formula; system; theory; remark; C-13 Fermi contact hyperfine constant A_iso of the most spin-polarized atom, charge state -3 [MHz]
a Si vacancy near the interface of SiO2 on 4H-SiC(11-20); 3.8 Å into the 4H-SiC from interface 1, at a site bonded to 4 C; HSE06; "one site in one model; this method missed its lab check"; 129.1